Crystal, Symmetry, Case, measured, Functional, Result
CoMgO2, P3m1, -, -, rigid-ion Morse (force field), shear modulus (Hill average) 31.45 GPa; Young's modulus (Hill average) 86.62 GPa; elastic constant C11 170.5 GPa; elastic constant C12 111.2 GPa; elastic constant C13 98.60 GPa; elastic constant C33 124.4 GPa
gallium(III) phosphide (GaP), -, using the GaAs cell parameters, "unstrained GaP (F-43m): shear modulus 56.5 GPa, Young's modulus 142 GPa, C11 141.2 GPa (single crystal, 300 K), C12 62.03 GPa, C44 70.3 GPa (298 K), Poisson's ratio 0.305 (298 K)", MACE-MPA-0 (machine-learned potential), shear modulus (Hill average) 36.22 GPa; Young's modulus (Hill average) 84.55 GPa; elastic constant C11 83.72 GPa; elastic constant C12 21.65 GPa; elastic constant C44 40.16 GPa; Poisson's ratio (Hill average) 0.167
C5Ge2Si5, Pmm2, -, -, PET-MAD-S 1.6 (machine-learned potential), shear modulus (Hill average) 91.07 GPa; Young's modulus (Hill average) 230.8 GPa; Poisson's ratio (Hill average) 0.267; Vickers hardness (empirical estimate) 13.75 GPa; longitudinal speed of sound in a polycrystal 8.558 km/s; transverse speed of sound in a polycrystal 4.823 km/s
GaIn3Te4, P3m1, -, -, PET-OMat-S+D3(BJ) (machine-learned potential), shear modulus (Hill average) 13.52 GPa; Young's modulus (Hill average) 34.46 GPa; elastic constant C11 53.72 GPa; elastic constant C12 20.27 GPa; elastic constant C13 12.96 GPa; elastic constant C33 36.03 GPa
AlInP2, P3m1, -, -, GFN1-xTB (tight binding), shear modulus (Hill average) 28.95 GPa; Young's modulus (Hill average) 76.12 GPa; elastic constant C11 110.2 GPa; elastic constant C12 51.14 GPa; elastic constant C13 39.63 GPa; elastic constant C33 136.7 GPa
hcp palladium, -, -, "Pd (Fm-3m): shear modulus 43 GPa (polycrystal), Young's modulus 123 GPa (polycrystal, conventional grain size)", EAM (force field), shear modulus (Hill average) 34.89 GPa; Young's modulus (Hill average) 98.72 GPa; elastic constant C11 251.6 GPa; elastic constant C12 185.1 GPa; elastic constant C13 151.7 GPa; elastic constant C33 254.2 GPa
Janus SSeSn, -, -, -, PBE+D3(BJ), shear modulus (Hill average) 21.26 GPa; Young's modulus (Hill average) 53.08 GPa; elastic constant C11 113.1 GPa; elastic constant C12 30.81 GPa; elastic constant C13 15.51 GPa
GaInTe2, P-6m2, -, -, MACE-MPA-0+D3(BJ) (machine-learned potential), shear modulus (Hill average) 14.90 GPa; Young's modulus (Hill average) 37.49 GPa; elastic constant C11 57.03 GPa; elastic constant C12 24.17 GPa; elastic constant C13 12.00 GPa; elastic constant C33 34.18 GPa
Hf5CO4, R-3m, -, -, MACE-MPA-0 (machine-learned potential), shear modulus (Hill average) 87.33 GPa; Young's modulus (Hill average) 234.9 GPa; elastic constant C11 390.7 GPa; elastic constant C12 205.1 GPa; elastic constant C13 194.6 GPa; elastic constant C33 317.0 GPa
Al7Zn, R-3m, -, -, PET-MAD-S 1.6 (machine-learned potential), shear modulus (Hill average) 33.33 GPa; Young's modulus (Hill average) 88.28 GPa; elastic constant C11 130.2 GPa; elastic constant C12 61.22 GPa; elastic constant C13 59.15 GPa; elastic constant C33 133.9 GPa
CdHgTe4Zn2, Cm, -, -, Stillinger-Weber (force field), shear modulus (Hill average) 18.60 GPa; Young's modulus (Hill average) 49.39 GPa
rhombohedral germanium monoselenide, -, -, -, MACE-MPA-0 (machine-learned potential), shear modulus (Hill average) 14.96 GPa; Young's modulus (Hill average) 38.51 GPa; elastic constant C11 80.84 GPa; elastic constant C12 24.91 GPa; elastic constant C13 23.67 GPa; elastic constant C33 23.53 GPa